{"formula": "NdNiGe3", "sg": "Cmmm, #65", "xc": "r²SCAN", "minimum over directions of the r2SCAN phonon-limited resistivity ρ at 300 K [μΩ·cm]": 21.93, "r2SCAN electrical resistivity anisotropy ratio (max/min)": 4.04, "r2SCAN electron-phonon resistivity at 77 K in the Ziman approximation [μΩ·cm]": 5.68, "phonon-limited (1/ρ)(dρ/dT) at T = 300 K from r2SCAN [% per K]": 0.352, "r2SCAN Drude scattering time τ at 300 K [fs]": 10.1, "intraband plasma energy at the r2SCAN level [eV]": 3.96}